Computed values

## Ir6LaPbNaB7N7Te12 [#143]
r2SCAN+rVV10 results
enthalpy of formation: -0.79 eV atom⁻¹

## Pb2As2O7 [#12]
r2SCAN results
enthalpy of formation: -1.39 eV atom⁻¹

## AlGaAs2 [#33]
r2SCAN results
enthalpy of formation: -0.53 eV atom⁻¹

## ZnRbP [#194]
r2SCAN results
enthalpy of formation: -0.55 eV atom⁻¹

## Zn4La8CsGe3AsO9 [#11]
r2SCAN results
enthalpy of formation: -2.39 eV atom⁻¹

## Ti3VC3N [Pm-3m]
r2SCAN results
enthalpy of formation: -1.13 eV atom⁻¹

## AlMnTi2 [#51]
r2SCAN results
enthalpy of formation: -0.29 eV atom⁻¹

## Ca2BN2H [#62]
r2SCAN results
enthalpy of formation: -1.18 eV atom⁻¹

## AuPdFe2 [#51]
r2SCAN results
enthalpy of formation: -0.05 eV atom⁻¹

## MoTi7N8 [#166]
r2SCAN results
enthalpy of formation: -1.73 eV atom⁻¹

## NbSrO3 [#63]
r2SCAN results
enthalpy of formation: -3.07 eV atom⁻¹

## SnSrO2 [#59]
HSE06+D3 results
enthalpy of formation: -2.06 eV atom⁻¹

## Pt4YK [#166]
PBEsol results
enthalpy of formation: -0.68 eV atom⁻¹

## Y8W11O46 [P2]
r2SCAN+U results
enthalpy of formation: -2.74 eV atom⁻¹

## MgSc2ZrO6 [Ibca]
r2SCAN results
enthalpy of formation: -3.61 eV atom⁻¹

## ZrHfN2Cl2 [#160]
r2SCAN results
enthalpy of formation: -2.13 eV atom⁻¹